DFT results

orthorhombic Ti$_{3}$V (space group No. 63) / GGA-PBEsol / E$_{f}$ 0.06 eV per atom
tetragonal AgAu$_{5}$Cd$_{2}$ (space group No. 139) / PET-MAD-S 1.6 (machine-learned potential) / E$_{f}$ -0.14 eV per atom
hexagonal LaZnCd (space group No. 194) / GGA-PBEsol / E$_{f}$ -0.33 eV per atom
tetragonal CaCuGa$_{2}$Ge (space group No. 107) / r²SCAN / E$_{f}$ -0.43 eV per atom